| Compound | Space group | Case | Theory | Remark | Result |
|---|---|---|---|---|---|
| bcc W(110) / Si-terminated fluorite NiSi2(111) junction | - | bottom-up sequence, lattice matching 15:8 (surface cells), largest strain 2%, in-plane rotation of close-packed rows 5° per successive crystal | r2SCAN + Landauer transport | this method missed its lab check on sharp joins of pure metals; an idealized interface | specific resistance 2.89 fΩ m²; mean electron reflection probability (incident from the lower W) 73.0 %; mean electron reflection probability (incident from the upper NiSi2) 58.2 %; Landauer conductance per area 0.2268 ×10¹⁵ S/m² |
| monoclinic (P21/c) Hf0.5Zr0.5O2 with Ti on 3.12% of the cation sites | - | stress-free, one quasi-random Zr16Hf15TiO64 cell | DFT-PBEsol | not checked against measurements | shortest edge of the pseudocubic cell 5.103 Å; middle edge of the pseudocubic cell 5.186 Å; longest edge of the pseudocubic cell 5.277 Å |
| dissociation of adsorbed CH₃C(CH₃)C(CH₃)CH₃ into adsorbed CH₃C(CH₂)C(CH₃)CH₃ and adsorbed H on the Ru/Si-terminated (110) surface of CsCl-type RuSi | - | - | harmonic transition-state theory on RPBE//rev-vdW-DF2 | - | log10 of the backward rate constant in s⁻¹ (300 °C, per site at unit coverages) 6.8; log10 of the reaction probability per collision from the gas (300 °C) -20.9 |
| Ge(100)-(2×1), with one OH and one H on each dimer, and every OH on the same side of the row | - | band of the antisymmetric C-H stretch of CH3 bonded to C (6 modes per cell) at the reacting site after the step O-H* + Hf(NEtMe)4 → O-Hf(NEtMe)3* + HNEtMe, 1.3 nm² cell | rev-vdW-DF2 | the product may have lower forms | harmonic wavenumber (intensity-weighted mean) 3004 cm-1 |
| indium gallium zinc oxide (InGaZnO₄) | P2/m | Si(Ga)-Vac(O), Ga and Zn ordered in rows, charge +1, on the O site with 2 Ga at 1.88 to 2.15 Å and 2 Zn at 1.97 Å, atom: Ga with 4 O at 1.93 to 2.49 Å, 1.6 Å from the defect | DFT-r2SCAN | the vacancy's electrons may be shared out unevenly | Bader charge of Ga (ground state) 1.26 e; change in the Bader charge of Ga (from the perfect crystal) -0.67 e |
| amorphous In-Ga-Zn oxide (In:Ga:Zn = 1:1:4) | - | O atom (neighbours Ga at 1.83 Å (which has 4 O), Zn at 1.98 Å (4 O), In at 2.14 Å (5 O)), defect-free, quenched sample 3 | LAK ΔSCF on r2SCAN geometries | not checked against measurements; a learned potential made the glass | core-level O 1s binding-energy shift (relative to its element's mean in the defect-free film) -0.19 eV |
| monoclinic (P21/c) ZrO2 with Y on 6.25% of the cation sites, Gd on 6.25% of the cation sites and compensating vacancies on 3.12% of the O sites | - | stress-free, one quasi-random Zr28Y2Gd2O62 cell | DFT-PBEsol | not checked against measurements | shortest edge of the pseudocubic cell 5.176 Å; middle edge of the pseudocubic cell 5.228 Å; longest edge of the pseudocubic cell 5.327 Å |
| gaseous MoOCl(NH2)⁻ | - | doublet, anion of: amidochlorooxomolybdenum | ωB97X-D3(BJ) | - | Hirshfeld spin population on the Cl atom 0.05; Hirshfeld spin population on the amido ligand 0.04 |
| a free-standing (010) film of 2 cation layers cut from antipolar orthorhombic (Pbca) Hf0.5Zr0.5O2 | - | indexed on a 10.0 × 5.2 × 5.1 Å cell, Hf and Zr in alternate planes, bare | r2SCAN+rVV10 | not checked against measurements; the film left that phase as it relaxed, and what it became depends on the search | excess energy per surface area (mean of both faces, relative to the crystal) 1.612 J/m²; energy relative to the bulk monoclinic (P21/c) phase 1298.0 meV per cation; magnitude of the difference between its faces' vacuum levels 0.04 eV |
| Ru | P63/mmc | in hydrostatic tension | DFT-PBEsol | not checked against measurements; in r2SCAN an instability sets in before the peak | ideal hydrostatic tensile strength (first peak of the true stress) 50.9 GPa; engineering mean linear strain at the peak stress 14 % |
| zinc-blende SiGe | F-43m | Pt on Si's site, an ordered alloy, in its lowest form at each charge | DD-r2SCAN | the same atoms are lower as another defect; the spin is unsure; not checked against measurements | transition level above valence band (+1/0) 0.29 eV; pressure coefficient of the transition level's height above the valence band (+1/0) -4 meV/GPa; pressure coefficient of the transition level's depth below the conduction band (+1/0) -12 meV/GPa |
| amorphous SiO₂ surface carrying 4.1 × 10¹⁴ OH/cm² | - | band of the rock of CH3 bonded to C (mixed with the Hf-N stretch of N bonded to two C and Hf; the 4th highest in wavenumber of 4 such; one mode per cell) at the reacting site after the step O-H* + Hf(NEtMe)4 → O-Hf(NEtMe)3* + HNEtMe, simulation cell of 1.5 nm² | rev-vdW-DF2 | such values missed their lab check in r2SCAN+rVV10; one small patch, and a learned potential made the glass; the product may have lower forms | harmonic wavenumber 398 cm-1 |